the Ga2CuBa (001) surface [Cmcm] (10.6 Å film) was studied in MACE-MPA-0 (machine-learned potential), where its γ_surf equals 0.7 J/m^2.
Within hybrid DFT (HSE06), the (001) surface of Ir2Ni [Pnma] (15.8 Å film) (remark: doubtful: it includes the strain energy of another functional's geometry) is found to have a γ_surf of 2.6 J/m^2.